Calculated properties

Within optB86b-vdW, the (110) surface of NbW3 (Fm-3m) (9.0 Å film) is found to have a density of states within about 0.2 eV of the Fermi level of 0.717 states/eV per atom.
A slab cut parallel to the (010) plane of HfZr3Nb (approximately 14 Å thick, indexed in the unit cell of the ordered structure) was studied in MS-B86bl, where its density of states within about 0.2 eV of the Fermi level equals 1.310 states/eV per atom.
Within optB88-vdW, the (010) surface of Fe4ZnGa (C2/m) (8.1 Å film) is found to have a density of states within about 0.2 eV of the Fermi level of 0.694 states/eV per atom, a spin polarisation near the Fermi level of -30.17 % and a largest spin moment on one atom of 2.620 μB.
The (11-20) surface of InAu2Sb (P-6m2) (8.6 Å film) was studied in HSE06 (remark: doubtful), where its density of states within about 0.2 eV of the Fermi level equals 0.365 states/eV per atom.
The (010) surface of Co3Pt3Ni2 (Immm) (9.3 Å film) was studied in HSE06 (remark: doubtful: the cells may be in different spin or electronic states, so their differences needn't come from the stated change), where its density of states within about 0.2 eV of the Fermi level equals 0.271 states/eV per atom, its spin polarisation near the Fermi level equals -13.39 % and its largest spin moment on one atom equals 2.464 μB.
A slab cut parallel to the (001) plane of Ca3InGa (~8 Å thick ({110} of the parent tetragonal lattice), outermost Ca replaced by Li) was studied in HISS, where its density of states within about 0.2 eV of the Fermi level equals 0.330 states/eV per atom.
A (001) film of Pd2AuCu2 (about 9 Å thick ({110} on the underlying tetragonal axes), with Ni for the outermost Pd) was studied in HSEsol, where its density of states within about 0.2 eV of the Fermi level equals 0.307 states/eV per atom, its spin polarisation near the Fermi level equals -6.89 % and its largest spin moment on one atom equals 1.004 μB.
The (010) face of Y2IrSi (No. 38) (6.2 Å slab) was studied in optB88-vdW, where its density of states within about 0.2 eV of the Fermi level equals 0.777 states/eV per atom.
Within r2SCAN+rVV10, the (010) surface of Mg2CuNiGe2 (Ibam) (6.2 Å film) is found to have a density of states within about 0.2 eV of the Fermi level of 0.634 states/eV per atom.
The (110) surface of Ag2Cu3Al8 (Cmmm) (6.8 Å film) was studied in AM05 (remark: doubtful), where its density of states within about 0.2 eV of the Fermi level equals 0.373 states/eV per atom.
Within r2SCAN, the (010) face of LaCo2Zn5 (No. 71) (10.8 Å slab) is found to have a density of states within about 0.2 eV of the Fermi level of 0.549 states/eV per atom.
The (110) face of VRuGa (No. 107) (10.6 Å slab) was studied in r2SCAN+SOC, where its density of states within about 0.2 eV of the Fermi level equals 0.690 states/eV per atom.
Within HSE06, the (100) surface of LuAlSi (Cmcm) (7.9 Å film) (remark: doubtful) is found to have a density of states within about 0.2 eV of the Fermi level of 0.383 states/eV per atom.
Within PBEsol, Ag4Al3 (No. 160) (remark: doubtful) is found to have a density of states within about 0.2 eV of the Fermi level of 0.323 states/eV per atom.
The (110) face of Y3Cu (No. 123) (7.3 Å slab) was studied in LDA, where its density of states within about 0.2 eV of the Fermi level equals 1.562 states/eV per atom.
Within r2SCAN, the (010) face of CrIr5 (No. 65) (22.7 Å slab) is found to have a density of states within about 0.2 eV of the Fermi level of 0.803 states/eV per atom, a spin polarisation near the Fermi level of 20.12 % and a largest spin moment on one atom of 2.236 μB.
Within r2SCAN+rVV10, the (110) face of W3Mo2Ni (No. 38) (7.8 Å slab) is found to have a density of states within about 0.2 eV of the Fermi level of 0.877 states/eV per atom.
Within PBEsol, the (100) face of BaRu2Ge2 (No. 70) (9.5 Å slab) is found to have a density of states within about 0.2 eV of the Fermi level of 0.819 states/eV per atom.
The (100) face of Fe8Pt (No. 139) (4.3 Å slab) was studied in r2SCAN, where its density of states within about 0.2 eV of the Fermi level equals 1.004 states/eV per atom, its spin polarisation near the Fermi level equals -63.35 % and its largest spin moment on one atom equals 3.125 μB.
The (11-20) surface of Nb4AlC2P (P-6m2) (4.8 Å film) was studied in LDA, where its density of states within about 0.2 eV of the Fermi level equals 0.659 states/eV per atom.
Within PBEsol, the (11-20) face of WMo2Ru3 (No. 187) (8.2 Å slab) is found to have a density of states within about 0.2 eV of the Fermi level of 0.927 states/eV per atom.
Within r2SCAN+SOC, Hf2Zn3 (No. 63) is found to have a density of states within about 0.2 eV of the Fermi level of 0.674 states/eV per atom.
Within PBEsol, the (0001) surface of BaMg3 (P63/mmc) (8.1 Å film) (remark: doubtful) is found to have a density of states within about 0.2 eV of the Fermi level of 1.103 states/eV per atom.
LaCuGe2 (No. 63) was studied in MVS, where its density of states within about 0.2 eV of the Fermi level equals 0.224 states/eV per atom.
Within rMS-RPBEl, the (100) face of YGa4 (No. 74) (8.8 Å slab) (remark: doubtful) is found to have a density of states within about 0.2 eV of the Fermi level of 0.397 states/eV per atom.
The (010) surface of Ce2Ni2Sn (Immm) (5.8 Å film) was studied in r2SCAN, where its density of states within about 0.2 eV of the Fermi level equals 1.171 states/eV per atom, its spin polarisation near the Fermi level equals 44.98 % and its largest spin moment on one atom equals 0.839 μB.
The (11-20) face of CoAuIn (No. 156) (4.4 Å slab) was studied in HSE06, where its density of states within about 0.2 eV of the Fermi level equals 0.388 states/eV per atom, its spin polarisation near the Fermi level equals 0.87 % and its largest spin moment on one atom equals 2.047 μB.
Within HSE06, the (11-20) face of Fe5Ge (No. 164) (8.0 Å slab) is found to have a density of states within about 0.2 eV of the Fermi level of 0.283 states/eV per atom, a spin polarisation near the Fermi level of -27.00 % and a largest spin moment on one atom of 3.069 μB.
Within HSE06, a slab cut parallel to the (100) plane of Sr2IrO3 (slab thickness of about 7 Å, indexed in the ordered cell, Ir atoms nearest the surface replaced with Co) is found to have a density of states within about 0.2 eV of the Fermi level of 0.112 states/eV per atom, a spin polarisation near the Fermi level of 33.87 % and a largest spin moment on one atom of 2.233 μB.
The (110) face of RhCo4 (No. 139) (3.6 Å slab) was studied in r2SCAN, where its density of states within about 0.2 eV of the Fermi level equals 0.889 states/eV per atom, its spin polarisation near the Fermi level equals -63.84 % and its largest spin moment on one atom equals 2.118 μB.
Within HSE06, the (001) face of SrMgGe3 (No. 63) (4.0 Å slab) (remark: doubtful) is found to have a density of states within about 0.2 eV of the Fermi level of 0.311 states/eV per atom.
The (11-20) face of Ta2NbCN2 (No. 156) (4.4 Å slab) was studied in r2SCAN, where its density of states within about 0.2 eV of the Fermi level equals 0.819 states/eV per atom.